Simulation summary

one H2O molecule on free-standing pristine hexagonal bilayer SiO2, in its well within the opening / r2SCAN+rVV10 / COM distance from the sheet midplane: 0.47 Å / acute angle between the line from the molecule's O to the mean of its H and the sheet's normal: 60 degrees / molecular Bader charge: -0.01 e / smallest separation between hydrogen in the molecule and oxygen in the sheet: 2.21 Å / smallest separation between hydrogen in the molecule and silicon in the sheet: 2.73 Å / smallest separation between oxygen in the molecule and silicon in the sheet: 3.15 Å
one H2 molecule on suspended single-layer h-BN with a tetravacancy (one N plus its three neighbors) whose 6 edge atoms are substituted with O, TS geometry for crossing the membrane / r2SCAN+rVV10 / COM distance from the sheet midplane: 0.01 Å / in-plane c.m. offset from the middle of the defect: 0.05 Å / acute angle between the molecule's axis and the sheet's normal: 79 degrees / molecular Bader charge: 0.00 e / smallest separation between hydrogen in the molecule and oxygen in the sheet: 2.20 Å / smallest separation between hydrogen in the molecule and boron in the sheet: 2.64 Å
lone N2 molecule on substrate-free graphene with a C6 ring vacancy whose 6 perimeter carbon sites are occupied by oxygen, at the equilibrium physisorption geometry / r2SCAN+rVV10 / COM distance from the sheet midplane: 2.22 Å / in-plane c.m. offset from the middle of the defect: 0.14 Å / acute angle between the molecule's axis and the sheet's normal: 83 degrees / molecular Bader charge: 0.00 e / smallest separation between nitrogen in the molecule and oxygen in the sheet: 3.15 Å / N-N bond length in the molecule: 1.099 Å